Within r²SCAN, YbPtGe [Pnma] is found to have a heat of formation of -1.1 eV per atom.
Within r²SCAN, intermetallic W₂Rh₅Pt [Amm2, No. 38] is found to have a heat of formation of -0.3 eV per atom.
Within r²SCAN, NaLiSnO₃ (sodium lithium tin oxide) [C2/m, No. 12] is found to have a heat of formation of -2.0 eV per atom.
CaLaN (calcium lanthanum nitride) [P4/nmm, No. 129] was studied in r2SCAN+rVV10, where its heat of formation equals -1.0 eV per atom.
Within r2SCAN+rVV10, C₂₆H₃₆B₁₀O₈ [P1̄, No. 2] is found to have a heat of formation of -0.3 eV per atom.
Ti3NbRh4 [Pmma] was studied in r²SCAN, where its heat of formation equals -0.7 eV per atom.
Within r²SCAN, intermetallic Ca₃Ga₄ [Immm, No. 71] is found to have a heat of formation of -0.6 eV per atom.
Ca3Mg4Zn4 [Immm] was studied in r²SCAN, where its heat of formation equals -0.2 eV per atom.